{"compound": "(101) face of α-cristobalite (SiO2) bearing 4.9 silicon–hydrogen bonds per square nanometer", "system": "reaction Si-H* + Ru(PhEt)(Et-chd) → Si-Ru(Et-chd)(PhEt·H)* (Ru(PhEt)(Et-chd) = (1-ethyl-1,4-cyclohexadiene)(ethylbenzene)ruthenium), 1.63 nm² cell, gas at 10 Pa", "method": "transition-state theory on rev-vdW-DF2//r2SCAN+rVV10", "remark": "this method missed its lab check on sticking probabilities; a lower path may exist; with estimated vibrations", "log k (base 10, k in s⁻¹) for the surface reaction from the adsorbed state at 250 °C": -0.9}